Calculated properties

When hexagonal Hf4GaSn2N2 (P-6m2, No. 187) is calculated with DFT (r2SCAN), the bulk elastic modulus is 135 GPa. We ran DFT (r2SCAN) on Ho2Ge2O7 (C2/m) and found that its enthalpy of formation is -2.9 eV/atom. When monoclinic GdTaO4 (P2/c, No. 13) is calculated with r²SCAN, with HSE06's ε∞, the static dielectric constant is 16. When CsThAgPo3 (Cmcm) is calculated with hybrid DFT (HSE06), the calculated VBM–CBM gap is 1.5 eV. We ran DFT (r2SCAN) on the (101) surface of Ti2TcFe (P4/mmm) and found that its workfunction is 4.0 eV. When a neutral O vacancy in YBi11W4Te4O42 (P1) (O-rich) is calculated with r²SCAN+U, the E_form is 1.5 eV. When tetragonal Ba2CaMoO6 (I4/m, No. 87) is calculated with hybrid DFT (HSE06), the calculated VBM–CBM gap is 3.5 eV. We ran DFT (r2SCAN) on Al4As2Se3 (Imm2) and found that its average volume per atom is 24 Å3/atom.